DFT results

Crystal  System  Method  Remark  Result
amorphous InGaZnO4 with a surface OH concentration of 6.9 per nm²  reaction O-H* + In(acac)3 → O-In(acac)2* + Hacac (first ligand exchange), slab model with a 1.16 nm² lateral cell  r²SCAN+rVV10  crowded by its periodic images; one patch of a glass that a learned potential made  ZPE correction to the activation barrier, relative to the adsorbed state -0.03 eV; ZPE(TS) − ZPE(separated reactants) -0.04 eV
2×1-reconstructed silicon (100) surface with each dimer capped by one NH2 and one H, every NH2 at the same end along the row  reaction N-H* + ZrCl4 → N-ZrCl3* + HCl (first ligand exchange), simulation box cross-sectional area: 1.18 nm2  r²SCAN+rVV10  -  ZPE correction to the activation energy relative to the adsorbed state -0.02 eV; ΔZPE (separated reactants → transition state) 0.04 eV; ΔZPE_ads (pre-reaction state) 0.06 eV; ΔE_ZPE of reaction, separated products minus separated reactants -0.10 eV
otherwise H-passivated Si(001)-2×1 surface  reaction PH3(g) → PH2* + H* (dissociative adsorption) at the two atoms of one dimer (bare Ge and bare Ge), slab model with a 2.36 nm² lateral cell  r²SCAN+rVV10  -  ZPE correction to the activation barrier, relative to the adsorbed state -0.10 eV; ZPE(TS) − ZPE(separated reactants) -0.01 eV; zero-point vibrational contribution to ΔE_ads in the pre-reaction state 0.09 eV; ZPE correction to the reaction energy, separated reactants → product 0.04 eV
H-covered Ge(111)  reaction SnH4(g) + H* → SnH3* + H2(g) (exchange with a surface group; the two bonds swap partners) at a surface Ge atom, slab model with a 1.25 nm² lateral cell  r²SCAN+rVV10  -  ZPE correction to the activation barrier, relative to the adsorbed state -0.06 eV; ZPE(TS) − ZPE(separated reactants) -0.03 eV; zero-point vibrational contribution to ΔE_ads in the pre-reaction state 0.03 eV
amorphous SiO2 (4.1 OH/nm²)  etch step (*O)2SiF2 + HF(g) → (*O)SiF3 + *OH (HF breaking the Si-O back bond, with a neighbouring group of the surface as the proton's relay), Si site with initial d(Si–F) = 1.58, 1.58 Å and d(Si–O) = 1.59, 1.61 Å, 1.45 nm² supercell  r²SCAN+rVV10  one patch of a glass that a learned potential made; one site of one small amorphous model; the surface is metastable, as it has a lower form  ZPE correction to the activation energy from the adsorbed state -0.11 eV; ΔZPE of the transition state relative to the separated reactants -0.01 eV; change in zero-point energy on adsorption, before reaction 0.1 eV
Si(001)-(2×1):H with one Sn atom in the nearest like top-layer position not directly bonded to the reaction site, which is itself not part of the H coverage  reaction Si2H6(g) → SiH3* + SiH3* (dissociative adsorption) at the two atoms of one dimer (bare Si and bare Si), slab model with a 2.36 nm² lateral cell  r²SCAN+rVV10  -  ZPE correction to the activation barrier, relative to the adsorbed state -0.07 eV; ZPE(TS) − ZPE(separated reactants) -0.04 eV; zero-point vibrational contribution to ΔE_ads in the pre-reaction state 0.03 eV; ZPE correction to the reaction energy, separated reactants → product 0.04 eV
hydroxylated monoclinic-phase ZrO2 (-111), bridging OH site density 4.5 per nm²  reaction O-H* + SiCl4 → O-SiCl3* + HCl (first ligand exchange), slab model with a 1.33 nm² lateral cell  r²SCAN+rVV10  the saddle covers only part of the step  ZPE correction to the activation barrier, relative to the adsorbed state -0.02 eV; ZPE(TS) − ZPE(separated reactants) 0.02 eV
Ir(111), with a quarter layer of O in fcc hollows (2×2)  etch step HF(g) → F (on 1 Ir) + H (on 1 O) (HF splitting its H-F bond, starting over Ir and O), periodic surface cell, 1.02 nm² in area  r²SCAN+rVV10  -  ZPE correction to the activation energy from the adsorbed state -0.06 eV; ΔZPE of the transition state relative to the separated reactants 0.00 eV; change in zero-point energy on adsorption, before reaction 0.06 eV; ZPE correction to the reaction energy (separated reactants → product) 0.11 eV
bare Cu(111)  reaction aniline → NHPh* + H* (dissociative adsorption), 0.88 nm² cell  r²SCAN+rVV10  -  ZPE correction to the activation barrier, relative to the adsorbed state -0.29 eV; ZPE(TS) − ZPE(separated reactants) -0.25 eV; zero-point vibrational contribution to ΔE_ads in the pre-reaction state 0.04 eV; ZPE correction to the reaction energy, separated reactants → product -0.17 eV
amorphous HfO2 with 6.7 F/nm²  ligand transfer F* + SiCl2(CH3)2 → Cl* + SiFCl(CH3)2, which hands Cl to a top Hf atom (originally bonded to 5 F and 1 O), periodic surface cell, 1.19 nm² in area  r²SCAN+rVV10  one patch of a glass that a learned potential made; the surface is metastable, as it has a lower form  ZPE correction to the activation energy from the adsorbed state 0.01 eV; ΔZPE of the transition state relative to the separated reactants 0.03 eV; change in zero-point energy on adsorption, before reaction 0.02 eV; ZPE(separated products) − ZPE(separated reactants) 0.00 eV
H-covered AlN(000-1)  reaction H(g) + H* → H2(g) (abstraction by a radical) at a surface N atom, H on three top atoms in four, 1.00 nm² cell  r²SCAN+rVV10  -  ZPE correction to the activation barrier, relative to the adsorbed state -0.05 eV; ZPE(TS) − ZPE(separated reactants) -0.04 eV; zero-point vibrational contribution to ΔE_ads in the pre-reaction state 0.00 eV; ZPE contribution to the overall reaction energy, with reactants and products both at infinite separation -0.04 eV
bare Mo(110) facet  reaction AlMe2* → AlMe* + Me* (further dissociation; following AlMe3 → AlMe2* + Me*; the grafted Al is bonded to three Mo of the surface), slab model with a 1.12 nm² lateral cell  r²SCAN+rVV10  -  ZPVE correction to the activation barrier -0.01 eV; change in zero-point energy on reaction 0.00 eV
amorphous Si3N4 with 4.3 NH2 and 4.3 NH per nm²  etch step (*N)3Si(NH2) + HF(g) + HF(g) → (*N)2SiF(NH2) + *NH + HF(g) (HF breaking the Si-N back bond, with a second HF as the proton's relay), at a site where one Si atom starts bonded to N at 1.73, N at 1.73, N at 1.79, N at 1.79 Å, 1.16 nm² cell  r²SCAN+rVV10  one patch of a glass that a learned potential made; one site of one small amorphous model; the saddle may be that of another motion; the surface is metastable, as it has a lower form  ZPE correction to the activation energy from the adsorbed state -0.03 eV; ΔZPE of the transition state relative to the separated reactants 0.14 eV
clean (0001)-oriented α-Al2O3 slab  ligand transfer O* + SiF4 → O-SiF3* + F*, which hands F to a top Al atom (originally bonded to 3 O), periodic surface cell, 1.37 nm² in area  r²SCAN+rVV10  the saddle may be that of another motion  ZPE correction to the activation energy from the adsorbed state -0.01 eV; ΔZPE of the transition state relative to the separated reactants 0.02 eV